DFT results

Q: What does DFT-r2SCAN give for the tantalum-scandium pair (Ta(Hf)–Sc(Hf)) in orthorhombic HfO2 [Pca21, no. 29] (lowest-energy configuration for each charge state) (remark: the supercell may bias an open shell's anisotropy; not checked against measurements)?
A: The slope of the formation energy with tensile biaxial strain in the (001) plane (charge +1, Fermi level at the valence band top) is 76 meV/% and the slope of the formation energy with tensile strain under uniaxial stress along [100] (charge +1, Fermi level at the valence band top) is 25 meV/%.

Q: What does DFT-HSE06 give for a gold dopant on a tin site in tetragonal rutile SnO2 (lowest-energy configuration for each charge state) (remark: the supercell may bias an open shell's anisotropy; not checked against measurements)?
A: The slope of the formation energy with tensile biaxial strain in the (001) plane (charge 0) is 55 meV/% and the slope of the formation energy with tensile strain under uniaxial stress along [100] (charge 0) is 11 meV/%.

Task: estimate the DFT-r2SCAN result for Cl on O's site next to Ga on Al's site in α-Al2O3 [R-3c] (in its lowest form at each charge) (remark: the supercell may bias an open shell's anisotropy; not checked against measurements).
Answer: slope of the formation energy with tensile biaxial strain in the (001) plane (charge +2, Fermi level at the valence band top) -247 meV/%, slope of the formation energy with tensile strain under uniaxial stress along [100] (charge +2, Fermi level at the valence band top, minimum over orientations) -113 meV/% and slope of the formation energy with tensile strain under uniaxial stress along [100] (charge +2, Fermi level at the valence band top, maximum over orientations) -66 meV/%

Q: What does DD-r2SCAN give for C on O's site next to Sn on In's site in bixbyite In2O3 [Ia-3] (in its lowest form at each charge) (remark: the pair may not be bound; the supercell may bias an open shell's anisotropy; not checked against measurements)?
A: The slope of the formation energy with tensile biaxial strain in the (001) plane (charge +2, Fermi level at the valence band top, minimum over orientations) is -133 meV/%, the slope of the formation energy with tensile biaxial strain in the (001) plane (charge +2, Fermi level at the valence band top, maximum over orientations) is 61 meV/%, the slope of the formation energy with tensile strain under uniaxial stress along [110] (charge +2, Fermi level at the valence band top, minimum over orientations) is -86 meV/% and the slope of the formation energy with tensile strain under uniaxial stress along [110] (charge +2, Fermi level at the valence band top, maximum over orientations) is 76 meV/%.

Task: estimate the DFT-HSE06 result for Ca on Zr's site next to a vacancy of O in monoclinic ZrO2 [P21/c] (in its lowest form at each charge) (remark: the supercell may bias an open shell's anisotropy; not checked against measurements).
Answer: slope of the formation energy with tensile biaxial strain in the (001) plane (charge -1, Fermi level at the valence band top) -103 meV/% and slope of the formation energy with tensile strain under uniaxial stress along [100] (charge -1, Fermi level at the valence band top) -70 meV/%

Q: What does DFT-HSE06 give for the tin-beryllium pair (Sn(Ga)–Be(Ga)) in beta-Ga2O3 [C2/m, no. 12] (lowest-energy configuration for each charge state) (remark: the supercell may bias an open shell's anisotropy; not checked against measurements)?
A: The slope of the formation energy with tensile biaxial strain in the (001) plane (charge +1, Fermi level at the valence band top) is 41 meV/% and the slope of the formation energy with tensile strain under uniaxial stress along [100] (charge +1, Fermi level at the valence band top) is 16 meV/%.

Task: estimate the DFT-r2SCAN result for the tin-boron pair (Sn(Si)–B(Si)) in α-quartz SiO2 (lowest-energy configuration for each charge state) (remark: the supercell may bias an open shell's anisotropy; not checked against measurements).
Answer: slope of the formation energy with tensile biaxial strain in the (001) plane (charge 0) 12 meV/%, slope of the formation energy with tensile strain under uniaxial stress along [100] (charge 0, minimum over orientations) -22 meV/% and slope of the formation energy with tensile strain under uniaxial stress along [100] (charge 0, maximum over orientations) 45 meV/%

Q: What does DFT-r2SCAN give for the nitrogen-gallium pair (N(O)–Ga(Mg)) in rock-salt MgO (lowest-energy configuration for each charge state) (remark: the pair may not be bound; the supercell may bias an open shell's anisotropy; not checked against measurements)?
A: The slope of the formation energy with tensile biaxial strain in the (001) plane (charge +2, Fermi level at the valence band top, minimum over orientations) is -95 meV/%, the slope of the formation energy with tensile biaxial strain in the (001) plane (charge +2, Fermi level at the valence band top, maximum over orientations) is -66 meV/%, the slope of the formation energy with tensile strain under uniaxial stress along [110] (charge +2, Fermi level at the valence band top, minimum over orientations) is -45 meV/% and the slope of the formation energy with tensile strain under uniaxial stress along [110] (charge +2, Fermi level at the valence band top, maximum over orientations) is -31 meV/%.